crystal; space group; system; method; remark; result
4H-SiC; -; (V_Si + V_Si) complex; r²SCAN; "v_Si–v_Si(-1) can rearrange into a lower defect; v_Si–v_Si(-2) can rearrange into a lower defect; the host may rearrange around v_Si–v_Si(-1)"; (2-/-) defect level above the top of the valence band 1.41 eV
ferroelectric KDP (KH₂PO₄); -; (100) facet, outermost layer O, subsurface HO; r²SCAN; -; computed surface bandgap E_g 5.58 eV
Bi₂TeO₆; Cmce, orthorhombic; (001) facet, outermost layer a half-occupied layer of Bi₂Te, subsurface O; r²SCAN; -; Δz of surface Te (positive away from the slab center) -0.34 Å
tetragonal SiS₂; -; S and Si on each other's sites, charge: 0; r²SCAN; -; close anti-site pair energy 6.51 eV